First-principles data

1. Ti3Pt3Ge2Sn (I-4m2): PET-OMAD-S (machine-learned potential) lowest zone-centre optic mode frequency (negative when imaginary) 76.25 cm-1
2. Hf4ZnC2S (P-6m2): DFT-PBEsol lowest zone-centre optic mode frequency (negative when imaginary) 59.55 cm-1